First-principles data

Formula & Symmetry & Method & Result \\
\hline
Sr3LaCu2O8 (strontium lanthanum copper oxide) & Amm2 & DFT (r2SCAN) & 2p orbital population per O atom (occupied states) 5.1; oxygen 2p band centre (filled states only, Fermi level at zero) -2.41 eV \\
Rb2In2SnO6 & C2/m & DFT (r2SCAN) & 4p orbital population per Rb atom (occupied states) 5.9; occupied Rb 4p band centre relative to the VBM -9.49 eV; 5s orbital population per In atom (occupied states) 0.6; occupied In 5s band centre relative to the VBM -4.09 eV; 5p orbital population per In atom (occupied states) 0.7; occupied In 5p band centre relative to the VBM -2.42 eV \\
Rh6IrGa intermetallic & P4/mmm & DFT (r2SCAN) & 4d orbital population per Rh atom (occupied states) 8.2; rhodium 4d band centre (filled states only, Fermi level at zero) -3.02 eV; 5d orbital population per Ir atom (occupied states) 7.7; iridium 5d band centre (filled states only, Fermi level at zero) -3.85 eV; 4s orbital population per Ga atom (occupied states) 1.2; gallium 4s band centre (filled states only, Fermi level at zero) -7.38 eV \\
Ba5Sb3 & P63/mcm & r²SCAN+rVV10 & 5p orbital population per Ba atom (occupied states) 6.0; occupied Ba 5p band centre relative to the VBM -14.20 eV; 5s orbital population per Sb atom (occupied states) 1.8; occupied Sb 5s band centre relative to the VBM -8.49 eV; 5p orbital population per Sb atom (occupied states) 4.9; occupied Sb 5p band centre relative to the VBM -1.71 eV \\
La3Ni2Si2N3 & I4/mmm & DFT (r2SCAN) & 5d orbital population per La atom (occupied states) 1.6; lanthanum 5d band centre (filled states only, Fermi level at zero) -2.79 eV; 4f orbital population per La atom (occupied states) 0.2; lanthanum 4f band centre (filled states only, Fermi level at zero) -2.27 eV; 3d orbital population per Ni atom (occupied states) 8.9; nickel 3d band centre (filled states only, Fermi level at zero) -2.44 eV \\
ScGa2Si (scandium gallium silicide) & P4/mmm & DFT (r2SCAN) & 3p orbital population per Si atom (occupied states) 2.6; silicon 3p band centre (filled states only, Fermi level at zero) -3.78 eV \\
Ta2V4Ga3N3 (tantalum vanadium gallium nitride) & C2/c & DFT (r2SCAN) & 4p orbital population per Ga atom (occupied states) 2.3; gallium 4p band centre (filled states only, Fermi level at zero) -3.79 eV; 2p orbital population per N atom (occupied states) 4.1; nitrogen 2p band centre (filled states only, Fermi level at zero) -6.70 eV \\
C7H17Cl3NOTa & P-1 & r²SCAN+rVV10 & 2p orbital population per N atom (occupied states) 3.7; occupied N 2p band centre relative to the VBM -3.62 eV; 1s orbital population per H atom (occupied states) 0.7; occupied H 1s band centre relative to the VBM -4.58 eV; 5d orbital population per Ta atom (occupied states) 2.7; occupied Ta 5d band centre relative to the VBM -3.44 eV \\
Ag4Au3Ge (silver gold germanide) & Immm & DFT (r2SCAN) & 4d orbital population per Ag atom (occupied states) 9.9; silver 4d band centre (filled states only, Fermi level at zero) -4.70 eV; 5d orbital population per Au atom (occupied states) 9.8; gold 5d band centre (filled states only, Fermi level at zero) -4.38 eV; 4s orbital population per Ge atom (occupied states) 1.8; germanium 4s band centre (filled states only, Fermi level at zero) -8.06 eV \\
KNa11 intermetallic & P6/mmm & DFT (r2SCAN) & 3p orbital population per K atom (occupied states) 6.0; potassium 3p band centre (filled states only, Fermi level at zero) -16.18 eV \\
VWMo intermetallic & Cm & DFT (r2SCAN) & 3d orbital population per V atom (occupied states) 3.9; vanadium 3d band centre (filled states only, Fermi level at zero) -1.71 eV; 5d orbital population per W atom (occupied states) 5.0; tungsten 5d band centre (filled states only, Fermi level at zero) -2.55 eV; 4d orbital population per Mo atom (occupied states) 5.3; molybdenum 4d band centre (filled states only, Fermi level at zero) -2.54 eV \\
CaHfO3 & R-3 & DFT (r2SCAN) & 5d orbital population per Hf atom (occupied states) 1.7; occupied Hf 5d band centre relative to the VBM -2.47 eV; 2p orbital population per O atom (occupied states) 5.1; occupied O 2p band centre relative to the VBM -1.46 eV \\